{"compound": "intermetallic SrPdAg4", "space_group": "P-6m2, No. 187", "method": "r2SCAN", "EFG Vzz (Sr) [×10²¹ V/m²]": 6.27, "Sr-site field-gradient asymmetry parameter": 0.00, "absolute value of the nuclear quadrupole coupling constant of strontium [MHz]": 46.2, "highest-frequency Sr NQR line [MHz]": 7.71, "EFG Vzz (Pd) [×10²¹ V/m²]": -6.07, "Pd-site field-gradient asymmetry parameter": 0.00}
{"compound": "intermetallic NdNiGa", "space_group": "Pnma, No. 62", "method": "r2SCAN", "absorption cross section per particle volume (C_abs/V) for a small sphere immersed in water, 400 to 700 nm [μm²/μm³]": 15, "absorption cross section per particle volume (C_abs/V) for a small sphere immersed in water, 700 to 1350 nm [μm²/μm³]": 5.8}
{"compound": "intermetallic K2Hg2Bi", "space_group": "Immm, No. 71", "method": "r2SCAN+rVV10", "cell volume per atom [Å³/atom]": 33.4}
{"compound": "intermetallic CuAg6", "space_group": "C2/m, No. 12", "method": "r2SCAN", "ε″ (interband, 3 eV)": 2.2, "ε″ (interband, 5 eV)": 4.0}